initially bare NiSi(010), in the setting Pnma, whose b is the shortest axis, after adsorbing 21.3 F per nm², 1.13 nm² cell by r2SCAN+rVV10 (remark: a rebuilt layer, which a real surface needn't reach; from a provisional projection; the starting surface has a lower form) -> initial mean ICOHP of intact Ni–Si backbonds, surface Ni later bonded to 1 added F -2.17 eV, back-bond strength as mean ICOHP after modification, intact Ni–Si bonds of surface Ni bonded to 1 added F -2.61 eV
otherwise bare (10-10) surface of β-Si3N4 with 3.0 H adatoms per nm², simulation cell with a 1.32 nm² cross-section parallel to the surface by r2SCAN+rVV10 (remark: a rebuilt layer, which a real surface needn't reach; from a provisional projection) -> initial mean ICOHP of intact N–Si backbonds, surface N later bonded to 1 added H -10.63 eV, back-bond strength as mean ICOHP after modification, intact N–Si bonds of surface N bonded to 1 added H -8.62 eV